ZnPbF6 (R-3, No. 148) / r²SCAN / unit-cell parameter a: 5.172 Å / lattice parameter c: 14.32 Å / mass per unit volume: 5.804 g/cc / mean nearest-neighbor separation: 2.022 Å / shortest interatomic distance: 2.013 Å [experiment: a = 5.21, c = 14.15 Å (LiSbF6 type, 298 K)]
MgY4AuZn2 (R-3m, No. 166), Ag at the Mg position, site fraction 1/4 / r²SCAN / unit-cell parameter a: 5.110 Å / lattice parameter c: 25.07 Å / average nearest-neighbor distance at the 14-coordinate dopant site: 3.319 Å / change in average atomic volume: -0.801 %
Mo2CSi (P-6m2), V substituting for Mo, 1 in 18 / r²SCAN / unit-cell parameter a: 2.969 Å / lattice parameter c: 6.507 Å / average nearest-neighbor distance at the 3-coordinate dopant site: 2.134 Å / change in average atomic volume: -0.508 %
TiNbGaC (P-6m2, No. 187), Si at the C position, Si doping level: 12.5% / r²SCAN / unit-cell parameter a: 3.133 Å / lattice parameter c: 13.55 Å / average nearest-neighbor distance at the 6-coordinate dopant site: 2.332 Å / change in average atomic volume: 3.254 %
InGeTe3 (P-31m) / r2SCAN+D3(BJ) / unit-cell parameter a: 7.145 Å / lattice parameter c: 7.225 Å / mass per unit volume: 5.930 g/cc / mean nearest-neighbor separation: 2.627 Å / mean interlayer spacing ⟨d⟩: 7.225 Å
Sc3Si2 (P4/mbm, No. 127) / r²SCAN / unit-cell parameter a: 7.007 Å / lattice parameter c: 3.949 Å
δ-Pd2Al3, vanadium at the Al position (6-fold site), site fraction 1/18 / r²SCAN / unit-cell parameter a: 4.227 Å / lattice parameter c: 5.169 Å / average nearest-neighbor distance at the 6-coordinate dopant site: 2.604 Å / change in average atomic volume: 0.688 %
diamond cubic Si, substitutional Br, site fraction 1/54 / r²SCAN / unit-cell parameter a: 5.460 Å / average nearest-neighbor distance at the 4-coordinate dopant site: 2.696 Å / change in average atomic volume: 0.800 %
Au2InAl3 (P-4m2), Ge substituting for In, 1 in 4 / r²SCAN / unit-cell parameter a: 4.320 Å / lattice parameter c: 6.155 Å / average nearest-neighbor distance at the 10-coordinate dopant site: 2.902 Å / change in average atomic volume: -1.448 %
In2Al2AsSb3 (Cm, No. 8) / r²SCAN / unit-cell parameter a: 7.646 Å / unit-cell edge length b: 4.415 Å / lattice parameter c: 29.06 Å
GdAlO3 perovskite, Si at the Al position, site fraction 1/8 / GGA-PBEsol / unit-cell parameter a: 5.270 Å / unit-cell edge length b: 7.416 Å / lattice parameter c: 5.236 Å / average nearest-neighbor distance at the 6-coordinate dopant site: 1.808 Å / change in average atomic volume: -0.762 %
MoNi2Si3 (Pmc21, No. 26) / r²SCAN / unit-cell parameter a: 3.412 Å / unit-cell edge length b: 8.658 Å / lattice parameter c: 5.190 Å